Crystal & Space group & Case & Method & Remark & Result \\
\hline
V3Al2C2N3 & R3m & on the lattice of V3Cr2C2N3 & DFT (LDA) & - & calculated E_gap 0.00 eV \\
orthorhombic Ba₂HfSTe₂Se & Immm, #71 & - & DFT-HSE06 & - & calculated E_gap 0.87 eV \\
tetragonal ordered ScPdCuGa₀.₅Al₀.₂₅In₀.₂₅ & I4̄2m, #121 & - & DFT-r2SCAN & - & calculated density 7.504 g cm⁻³; mean nearest-neighbour distance 2.682 angstrom; unit-cell edge length a 6.298 angstrom; unit cell dimension c 12.73 angstrom; mean distance between the Sc site and its first-shell neighbors 2.857 angstrom \\
hexagonal YCuSi & P6₃/mmc, #194 & - & DFT-HSE06 & - & calculated E_gap 0.00 eV \\
cubic Ta₃VMn₄Co₈ & Pm3̄m, #221 & (111) biaxial strain, ε = +1% & DFT-PBEsol & - & density of states within about 0.4 eV of the Fermi energy 0.775 states/eV per atom; spin polarisation in the vicinity of the Fermi level 23.61 %; maximum local spin moment 3.242 μB; strain energy per atom 3.092 meV/atom; mean in-plane stress (negative in compression) 4.003 GPa \\
orthorhombic C₈H₁₀ & Pbca, #61 & (100) plane strained biaxially by -4.5%, remaining dimensions unchanged & HSE06+D3 & without LO-TO splitting & highest phonon wavenumber at q = 0 (without LO–TO splitting) 3440 cm^-1 \\
1T-vanadium ditelluride & P3̄m1, #164 & (0001) biaxial strain, ε = +3% & DFT (LDA) & doubtful & magnetocrystalline anisotropy energy E_MCA (positive favors an easy axis) -0.097 meV/atom; MCA energy density (+ easy axis, − easy plane) -0.665 MJ/m³; M_orb for the most magnetic atomic species 0.003 μB; strain energy per atom 14.57 meV/atom; mean in-plane stress (negative in compression) 3.415 GPa \\
Pb4Bi2O & I4/mmm & - & MACE-MPA-0 (machine-learned potential) & without LO-TO splitting & highest phonon wavenumber at q = 0 (without LO–TO splitting) 82 cm^-1 \\
trigonal Mo₂Pt₃ & P3m1, #156 & under 12 GPa pressure & DFT (LDA) & - & density of states within about 0.2 eV of the Fermi energy 0.823 states/eV per atom \\
tetragonal Ru₄Zn₃Sn & I4/mmm, #139 & - & DFT-r2SCAN & - & calculated E_gap 0.00 eV \\
orthorhombic SrV₁₀O₁₅ & Cmce, #64 & - & DFT-PBEsol & without LO-TO splitting & highest phonon wavenumber at q = 0 (without LO–TO splitting) 743 cm^-1 \\
rhombohedral ordered Ga₀.₂In₀.₆Al₀.₂N & R3m, #160 & - & SevenNet-0 (machine-learned potential) & - & softest optical mode frequency at q = 0 (negative if unstable) 55.69 cm^-1 \\